Task: estimate the AM05 result for δ-WN (P-6m2).
Answer: density of electronic states g(E) within roughly 0.2 eV on either side of the Fermi level 0.494 states/eV per atom and average Fermi velocity 7.293 10⁵ m/s

Task: estimate the SCAN result for La4PbSb2 (I-42d) (under biaxial strain of +2.4% in the (001) plane, other dimensions fixed) (remark: doubtful: the average over energy may be far from the value at the Fermi level itself, and can even change the other way).
Answer: density of electronic states g(E) within roughly 0.4 eV on either side of the Fermi level 0.847 states/eV per atom

Task: estimate the PBE+D3(BJ) result for LiBaP (P-62m) (+2.4% biaxial strain parallel to (0001)).
Answer: ΔE vs. the undeformed cell 5.520 meV atom⁻¹ and mean in-plane normal stress in the tension-positive convention 1.411 GPa

Q: What does GGA-PBEsol give for CrFeCo4Ge2 (R-3m)?
A: The volume is 11.3 Å3/atom.

Task: estimate the TASK result for AsSb3Se3Te3 (Cm) (at 6 GPa) (remark: doubtful: the gap is so narrow that the bands may be crossed or inverted).
Answer: calculated E_g^dir 0.326 eV

Q: What does WC give for Pr3GaC (Pm-3m)?
A: The density of electronic states g(E) within roughly 0.2 eV on either side of the Fermi level is 5.873 states/eV per atom, the degree of spin polarisation around E_F is 82.64 % and the largest on-site spin moment is 2.533 μ_B.

Task: estimate the DFT-LDA result for WMo3Te8 (Imm2) (-1.2% uniaxial strain along [010]).
Answer: hole effective mass m_h* harmonically averaged over directions 1.292 m_e

Task: estimate the HSE06@PBE result for alpha-LiAlO2 (+1% biaxial strain parallel to (0001)).
Answer: calculated bandgap 8.02 eV

Q: What does LAK give for Co2Mg11 (I-43m) (remark: doubtful: it includes the strain energy of another functional's geometry)?
A: The formation energy from the elements is 0.14 eV atom⁻¹.

Task: estimate the GFN1-xTB (tight binding) result for Nb2MoReS8 (Pmm2) (uniaxially strained by +0.8% along [100]).
Answer: density of electronic states g(E) within roughly 0.4 eV on either side of the Fermi level 0.361 states/eV per atom, ΔE vs. the undeformed cell 0.445 meV atom⁻¹ and uniaxial stress (tension positive) 0.976 GPa

Task: estimate the r²SCAN result for a two-dimensional (2D) nanosheet of InGaSe2 (+2.25% in-plane biaxial strain) (remark: doubtful).
Answer: ionization energy 6.12 eV

Task: estimate the HSE06@PBE result for SnWO5 (Pmc21).
Answer: calculated bandgap 3.35 eV

Q: What does TPSS give for TiW (Cmmm)?
A: The density of electronic states g(E) within roughly 0.2 eV on either side of the Fermi level is 1.381 states/eV per atom and the average Fermi velocity is 4.002 10⁵ m/s.

Task: estimate the PET-OMat-S (machine-learned potential) result for MgSc4CdAl2 (R-3m).
Answer: formation energy from the elements -0.33 eV atom⁻¹

Q: What does GGA-PBEsol give for CuInAl (Amm2) (+0.5% uniaxial strain along [100])?
A: The density of electronic states g(E) within roughly 0.4 eV on either side of the Fermi level is 0.342 states/eV per atom.

Q: What does revPBE give for Pb2SnRuO6 (P4/mmm) (at 12 GPa)?
A: The magnetic moment is 0.10 μB/atom.